DFT results

According to rev-vdW-DF2, AlCpI2 adsorbed on Al-terminated Al3Ta(110) has a shortest bond from adsorbate Al to surface Ta of 2.70 Å, a shortest bond from adsorbate Al to surface Al of 2.89 Å, a shortest bond from adsorbate I to surface Al of 2.81 Å, a Al-C bond length within the adsorbate of 2.13 Å, a longest C-C bond length within the adsorbate of 1.45 Å and a longest Al-I bond length within the adsorbate of 2.85 Å.